1. Sr2IrTaO6 (C2/m), neutral O vacancy: r2SCAN M_tot(with vacancy) − M_tot(pristine) 0.00 μB
2. BaCdO2 (Pnma), neutral Cd vacancy: r2SCAN M_tot(with vacancy) − M_tot(pristine) 1.3 μB
3. CuCd2GaSe4 (I-42m), neutral Ga vacancy: r2SCAN+rVV10 M_tot(with vacancy) − M_tot(pristine) 1.34 μB
4. BaLaCuTe3 (Pnma), neutral Te vacancy: r2SCAN+rVV10 M_tot(with vacancy) − M_tot(pristine) 0.00 μB
5. W7TeO24 (P1), neutral O vacancy: r2SCAN M_tot(with vacancy) − M_tot(pristine) 0.00 μB
6. A15 Ti3Pd, neutral Pd vacancy: r2SCAN M_tot(with vacancy) − M_tot(pristine) -8.1 μB
7. Tl6Te3S (C2/m), neutral S vacancy: r2SCAN M_tot(with vacancy) − M_tot(pristine) 0.00 μB
8. FePd8 (I4/mmm), neutral Fe vacancy: r2SCAN M_tot(with vacancy) − M_tot(pristine) -3.31 μB
9. CoNbO4 (C2/m), neutral O vacancy: r2SCAN+rVV10 M_tot(with vacancy) − M_tot(pristine) 0.00 μB
10. MgZn2S3 (Cmc21), neutral Zn vacancy: r2SCAN+rVV10 M_tot(with vacancy) − M_tot(pristine) 1.99 μB
11. CuCrSbO6 (P42nm), neutral O vacancy: r2SCAN+U M_tot(with vacancy) − M_tot(pristine) 2 μB
12. Sc5SbTe4 (I4/m), neutral Te vacancy: r2SCAN+rVV10 M_tot(with vacancy) − M_tot(pristine) 0.00 μB
13. Cd3V2O8 (P21), neutral O vacancy: r2SCAN M_tot(with vacancy) − M_tot(pristine) 0.00 μB
14. CaFe2O4-type SrY2O4, neutral Sr vacancy: r2SCAN (remark: unsure) M_tot(with vacancy) − M_tot(pristine) 0.00 μB
15. Ag2SnSeS2 (Cmc21), neutral Ag vacancy: r2SCAN+rVV10 M_tot(with vacancy) − M_tot(pristine) 0.00 μB
16. AgAlSnSe4 (I-4), neutral Se vacancy: r2SCAN+rVV10 M_tot(with vacancy) − M_tot(pristine) 0.00 μB